First-principles data

* O8Sc2V3 in C2/m: MACE-MPA-0 (machine-learned potential) VRH shear modulus G 49.09 GPa, Young's modulus E in the Hill approximation 134.1 GPa, Hill-averaged Poisson ratio 0.365, longitudinal sound velocity vl (polycrystalline) 7.465 km/s, shear sound speed (polycrystalline) 3.438 km/s, Debye temperature (elastic) 512.3 K